First-principles data

Mn2OSe (P-4m2) was studied in PET-OMat-S (machine-learned potential), where its bulk modulus B equals 65 GPa.